First-principles data

BaAlGaTe4 (space group P-42m) by r2SCAN -> lattice constant a 8.627 Å, lattice constant c 6.758 Å, density 4.915 g/cm³, mean distance to the nearest neighbour 2.781 Å